First-principles data

compound, theory, bulk modulus B0 [GPa]
Ruddlesden-Popper Sr₃Cr₂O₇, r²SCAN+U, 149